{"formula": "Cd₂ZnTe₃", "sg": "Cmc2₁, orthorhombic", "xc": "r²SCAN", "hole mass (harmonic mean over directions) [m_e]": 0.259, "highest zone-centre vibration of the computed cell [cm⁻¹]": 171.4, "energy of mixing from ZnTe and CdTe in the P63mc structure [meV/atom]": 2.613}
{"formula": "Au3Cu", "sg": "Pm-3m", "case": "+2% biaxial strain in the (110) plane", "xc": "HSE", "calculated band gap [eV]": 0.00, "experimental value": "unstrained Au3Cu (ordered L1_2, Pm-3m): band gap 0 eV (metallic, no gap)"}
{"formula": "AlAcLi₂Te₃S", "sg": "Cm, monoclinic", "xc": "r²SCAN", "volume [Å³/atom]": 28.1}
{"formula": "ZnMoN2", "sg": "P63mc", "case": "+1% biaxial strain in the (10-10) plane", "xc": "optB86b-vdW", "calculated band gap [eV]": 0.00}